First-principles data

a-HfO2 slab with 6.7 surface OH per nm², trichloro(propyl)silane adsorbed, 1.19 nm² supercell / transition-state theory on HSE06-D3(BJ)//r2SCAN+rVV10 (remark: not checked against measurements; includes a rearrangement of the surface; one patch of a glass that a learned potential made) / Arrhenius activation energy for molecular desorption (250 °C): 1.05 eV / 150 °C rate constant for desorption as the intact molecule, as log10(k/s⁻¹): 6.4 / 250 °C rate constant for desorption as the intact molecule, as log10(k/s⁻¹): 8.8 / 350 °C rate constant for desorption as the intact molecule, as log10(k/s⁻¹): 10.4 / 450 °C rate constant for desorption as the intact molecule, as log10(k/s⁻¹): 11.6
amorphous SiO2 with 4.1 OH per nm², H2O adsorbed on a full inhibitor layer of CF3COOH (bound by CF3COOH + OH* → C2O2F3* + H2O; 3.4 per nm²), 1.45 nm² cell / transition-state theory on optB88-vdW//r2SCAN+rVV10 (remark: r2SCAN+rVV10 missed its lab check on layers' densities and losses; one patch of a glass that a learned potential made; the slab has a lower form) / Arrhenius activation energy for molecular desorption (250 °C): 0.48 eV / 150 °C rate constant for desorption as the intact molecule, as log10(k/s⁻¹): 10.2 / 250 °C rate constant for desorption as the intact molecule, as log10(k/s⁻¹): 11.3 / 350 °C rate constant for desorption as the intact molecule, as log10(k/s⁻¹): 12.0 / 450 °C rate constant for desorption as the intact molecule, as log10(k/s⁻¹): 12.5
clean Cu(111) surface, dicarbonyl(cyclopentadienyl)cobalt adsorbed on a full inhibitor layer of butanethiol (bound by BuSH → C4H9S* + ½ H2; 6.1 per nm²), 1.48 nm² supercell / optB88-vdW//r2SCAN+rVV10 (remark: not checked against measurements) / molecular adsorption energy, E(surface + molecule) − E(surface) − E(molecule): -0.53 eV
clean Ru(0001) surface, reaction Ru(acac)3 → C15H20O6Ru* + H* (by C-H scission; Ru(acac)3 = tris(acetylacetonato)ruthenium) at a full inhibitor layer of acetic acid (bound by AcOH → C2H3O2* + ½ H2; 7.6 per nm²), 1.57 nm² supercell / optB88-vdW//r2SCAN+rVV10 (remark: not checked against measurements; a higher saddle may lie on the way; the inhibitors move aside, over an unknown barrier) / ETS − E(separated reactants): 2.01 eV / energy barrier with respect to the adsorbed state: 2.89 eV / ETS(inhibited) − ETS(uninhibited), each at its best site: 4.73 eV
clean W(110) surface, reaction C3H7O* + H2O → iPrOH + OH* at a full inhibitor layer of isopropanol (bound by iPrOH → C3H7O* + ½ H2; 4.0 per nm²), at a gas pressure of 10 Pa, in a 1.48 nm² simulation cell / transition-state theory on optB88-vdW//r2SCAN+rVV10 (remark: r2SCAN+rVV10 missed its lab check on layers' densities and losses; includes a rearrangement of the surface; the top comes before the co-reactant splits) / Arrhenius activation energy of the reaction from the adsorbed state at 250 °C: 0.19 eV / log10 of the first-order rate constant for reaction of the adsorbed species, in s⁻¹, at 250 °C: 10.2
clean TiN(100), reaction C2H5S* → C2H4 + SH* at a full inhibitor layer of diethyl disulfide (bound by Et2S2 → 2 C2H5S*; 2.8 per nm²), 1.78 nm² supercell / transition-state theory on optB88-vdW//r2SCAN+rVV10 (remark: r2SCAN+rVV10 missed its lab check on layers' densities and losses; a lower path may exist; with estimated vibrations) / Arrhenius activation energy for the forward reaction (250 °C): 1.84 eV / log10(kf/s⁻¹) at 250 °C: -3.3 / log10(k_−1/s⁻¹) for the reverse step at 250 °C: 3.5
a-Al2O3 (7.2 OH nm⁻²) bearing Ru(chd)(CO)2* from Ru(chd)(CO)3 → Ru(chd)(CO)2* + CO, reaction Ru(chd)(CO)2* + H2 → RuH(CO)2(chd·H)* (and then RuC8H10O2 leaves to the gas), 1.11 nm² supercell / r2SCAN+rVV10 (remark: not checked against measurements; one patch of a glass that a learned potential made; the saddle covers only part of the step; the saddle may be that of another motion; the slab has a lower form) / energy barrier with respect to the adsorbed state: 0.79 eV / ETS − E(separated reactants): 0.68 eV
a-Si3N4 with 4.3 NH2/nm² and 4.3 NH/nm², reaction N-H* + HfCp(NMe2)3 → N-Hf(NMe2)3* + CpH (HfCp(NMe2)3 = (cyclopentadienyl)tris(dimethylamido)hafnium), 1.16 nm² supercell / r2SCAN+rVV10 (remark: this method missed its lab check on barriers; crowded by its periodic images; its edge-sharing tetrahedra may be unusually reactive; one patch of a glass that a learned potential made; the slab has a lower form) / ETS − E(separated reactants): 0.26 eV
bare Mo(110), tris(tert-butoxy)(hydroxy)silane adsorbed on a full inhibitor layer of butanethiol (bound by BuSH → C4H9S* + ½ H2; 5.9 per nm²), less one molecule per cell,, 1.54 nm² cell, gas at 10 Pa / transition-state theory on optB88-vdW//r2SCAN+rVV10 (remark: not checked against measurements; with estimated vibrations) / log10 of the equilibrium fractional coverage by the intact molecule at 250 °C, ignoring reactions: -6.6
a-InGaZnO4 slab with 6.9 surface OH per nm², reaction O-H* + Ru(dmbd)(CO)3 → O-Ru(CO)3(dmbd·H)* (Ru(dmbd)(CO)3 = tricarbonyl(2,3-dimethylbutadiene)ruthenium), 1.16 nm² supercell / optB88-vdW//r2SCAN+rVV10 (remark: r2SCAN+rVV10 missed its lab check on barriers; a lower path may exist; one patch of a glass that a learned potential made; the slab has a lower form) / energy barrier with respect to the adsorbed state: 1.72 eV / ETS − E(separated reactants): 0.70 eV